At the LAK on r2SCAN geometries level, an O atom (bonded to 1 In and 2 Zn at 1.86 to 2.00 Å) in low-density a-InGaZnO4 model with ρ = 4.75 g·cm⁻³ (defect-free, quenched sample 1) (remark: such values missed their lab check; a learned potential made the glass) shows a C_Q (e²qQ/h) of ¹⁷O of 4.21 MHz.